formula & symmetry & functional & ΔEf [eV atom⁻¹] \\
\hline
Nb3AlO9 & Pmc2_1 & r2SCAN & -2.86 \\
Al2Zn2S5 & P2_1 & r2SCAN & -1.15 \\
Rb2PbO3 & Pnma & r2SCAN & -1.35 \\
SnCsS3 & P-1 & HSE06 & -0.79 \\